Computed values

Compound; Symmetry; Case; Functional; Remark; Result; measured
Mn-Co-Pt compound MnCoPt2; P4/mmm, No. 123; -; PBEsol; not the ground state; "mass density 15.77 g cm⁻³; mean NN distance 2.646 Å; cell parameter a 3.790 Å; c 3.694 Å; average nearest-neighbor distance around Co (CN = 12) 2.657 Å"; -
Li2RbTlTeSe; P4mm, No. 99; (1+1) SL; PBEsol; -; "mass density 5.189 g cm⁻³; mean NN distance 2.902 Å; cell parameter a 4.500 Å; c 8.063 Å; average nearest-neighbor distance around Te (CN = 4) 2.821 Å; average nearest-neighbor distance around Se (CN = 4) 2.582 Å"; -
Mn-Ni-Pd-Al compound Mn2NiPdAl4; Pmmm, No. 47; (1+1) SL; PBEsol; -; "mass density 6.213 g cm⁻³; mean NN distance 2.548 Å; cell parameter a 2.810 Å; b 5.624 Å; c 6.476 Å; average nearest-neighbor distance around Pd (CN = 12) 2.663 Å"; -
SiSe2; I-42d, No. 122; -; r2SCAN; -; "mass density 3.894 g cm⁻³; mean NN distance 2.289 Å; cell parameter a 5.888 Å; c 9.151 Å; average nearest-neighbor distance around Si (CN = 4) 2.289 Å"; SiSe2 (phase not stated): density 3.665 g/cm³
WMoRu2; P4/mmm; -; r2SCAN; doubtful; mass density 13.61 g cm⁻³; -
Rh-Au-Cd-In compound RhAuCd2In2; P4/mmm, No. 123; (2+2) SL; r2SCAN; -; "mass density 9.428 g cm⁻³; mean NN distance 2.743 Å; cell parameter a 4.514 Å; c 13.04 Å; average nearest-neighbor distance around In (CN = 10) 3.039 Å; average nearest-neighbor distance around Cd (CN = 10) 3.047 Å"; -
Pt-Pb compound Pt5Pb; Cmmm, No. 65; -; r2SCAN; -; "mass density 19.81 g cm⁻³; mean NN distance 2.799 Å; cell parameter a 4.145 Å; b 12.14 Å; c 3.940 Å; average nearest-neighbor distance around Pb (CN = 12) 2.876 Å"; -
HgGeSe; Pmmn, No. 59; -; PBEsol; doubtful; "mass density 7.954 g cm⁻³; c 7.142 Å"; -
GaIn3TeSeS2; Pm, No. 6; (1+1) SL; PBEsol; -; "mass density 5.686 g cm⁻³; mean NN distance 2.532 Å; cell parameter a 4.581 Å; b 4.057 Å; c 10.76 Å; angle β between the conventional lattice vectors a and c 90.28 degrees"; -
Ca2PdIrIn; Pmmm; 1 + 1 superlattice; r2SCAN; -; "mass density 7.258 g cm⁻³; mean NN distance 2.806 Å; cell parameter a 4.360 Å; b 5.879 Å; c 8.812 Å; average nearest-neighbor distance around Ir (CN = 3) 2.671 Å"; -
barium calcium silver germanide (BaCaAg4Ge4); P4/nmm, No. 129; (2+2) SL; r2SCAN; -; "mass density 6.874 g cm⁻³; mean NN distance 2.731 Å; cell parameter a 4.485 Å; c 21.60 Å; average nearest-neighbor distance around Ba (CN = 16) 3.491 Å; average nearest-neighbor distance around Ca (CN = 16) 3.423 Å"; -
silver mercury gallium oxide (AgHgGa2O4); P-6m2, No. 187; -; r2SCAN; -; "mass density 8.417 g cm⁻³; mean NN distance 2.059 Å; cell parameter a 2.998 Å; c 12.97 Å; average nearest-neighbor distance around Ga (CN = 6) 2.001 Å"; -
HfTiNi3CuGa2; P3m1; 1 + 1 superlattice; r2SCAN; -; "mass density 9.139 g cm⁻³; mean NN distance 2.459 Å; cell parameter a 4.035 Å; c 7.801 Å; average nearest-neighbor distance around Hf (CN = 14) 2.845 Å; average nearest-neighbor distance around Ti (CN = 14) 2.788 Å"; -
Al-Ag compound AlAg; P-3m1, No. 164; (2+2) SL; r2SCAN; -; "mass density 6.767 g cm⁻³; mean NN distance 2.749 Å; cell parameter a 2.929 Å; c 8.908 Å; average nearest-neighbor distance around Al (CN = 12) 2.839 Å; average nearest-neighbor distance around Ag (CN = 12) 2.887 Å"; -
Cd3S2Se; Cc, No. 9; -; r2SCAN; -; "mass density 5.006 g cm⁻³; cell parameter a 7.308 Å; c 7.304 Å; angle β between the conventional lattice vectors a and c 109.4 degrees; average nearest-neighbor distance around Cd (CN = 4) 2.585 Å"; -
Cu4NiAg; Amm2; -; PBEsol; -; "mass density 9.647 g cm⁻³; mean NN distance 2.512 Å; cell parameter a 3.653 Å; b 3.660 Å; c 10.84 Å; average nearest-neighbor distance around Cu (CN = 12) 2.573 Å"; -